rhombohedral InAlO$_3$ (space group R32, #155), R32 order with 88% unlike pairs by SevenNet-0+D3(BJ) (machine-learned potential) -> configurational energy relative to the ordered R32 structure containing 75% unlike pairs 22.20 meV per atom